DFT results

* monoclinic I6Si2V (C2/m): LC-ωPBE largest spin moment on one atom 2.815 μB
* Mg3HgS4 (Cmmm), +1.8% shear strain between [100] and [010]: HSE06 hybrid DFT (remark: without LO-TO splitting) highest zone-center phonon 321 cm⁻¹
* trigonal CoMn2Pt9 (P-3m1): DFT (PBEsol) (remark: not the ground state) lowest optical phonon at the zone centre (negative if imaginary) 74.49 cm⁻¹
* orthorhombic CrNb3V2 (Cmmm): DFT (PBEsol) bulk modulus 196 GPa
* monoclinic LiNa2S3 (Cm): r2SCAN meta-GGA hole mass (harmonic mean over directions) 1.687 m_e
* Cd4TeS3 (P-43m): r2SCAN meta-GGA formation energy -0.73 eV per atom
* monoclinic GeI2SeSr4 (P2/m): PET-OMat-S (machine-learned potential) (remark: without LO-TO splitting) highest zone-center phonon 163 cm⁻¹
* tetragonal InY3Zn2 (P4/mmm): DFT (PBEsol) formation energy -0.43 eV per atom